Computed values

In experiments on GaAs (F-43m), the bulk modulus is 75.5 GPa. With r2SCAN+rVV10, we obtain for wurtzite GaAs (P6_3mc) a K_0 of 75 GPa.

With r2SCAN meta-GGA, we obtain for LiNbTeO6 (R3) a K_0 of 119 GPa.

With r2SCAN meta-GGA, we obtain for the Mn-Fe-Co compound Mn4FeCo3 (Immm) a K_0 of 150 GPa.

Calculations on Ho2Rh3Ga5 (Ibam) with r2SCAN meta-GGA yield a K_0 of 132 GPa.

With r2SCAN+rVV10, we obtain for the potassium aluminum telluride KAlTe2 (C2/c) a K_0 of 23 GPa.

With r2SCAN meta-GGA, we obtain for Hg2MoO3(SeO3) (Pbcm) a K_0 of 51 GPa.

With r2SCAN meta-GGA, we obtain for Sr4Ti3Nb2O15 (R-3m) a K_0 of 194 GPa.

Calculations on Mg4O3(OH)2 (P-3m1) with r2SCAN+rVV10 yield a K_0 of 104 GPa.

Calculations on Ag7CdCr8Hf8S32 (Fmm2) with r2SCAN meta-GGA yield a K_0 of 76 GPa.

With r2SCAN+rVV10, we obtain for the bismuth indium gallium sulfide Bi2In3GaS9 (P2_1/m) (treated as non-magnetic) a K_0 of 34 GPa.

With r2SCAN meta-GGA, we obtain for Na2S2O7 (P-1) a K_0 of 32 GPa.

Calculations on the Gd-Pd-In compound GdPdIn (P-62m) with r2SCAN meta-GGA yield a K_0 of 93 GPa.

Calculations on the titanium tin carbide Ti3SnC4 (Pm-3m) with r2SCAN meta-GGA yield a K_0 of 236 GPa.

Calculations on the nickel manganese vanadium oxide NiMnV4O12 (C2) with r2SCAN+U yield a K_0 of 62 GPa.

Calculations on Sr2TeS (R-3m) with r2SCAN meta-GGA yield a K_0 of 42 GPa.

Calculations on the sodium indium sulfide NaInS2 (R-3m) with r2SCAN meta-GGA yield a K_0 of 53 GPa.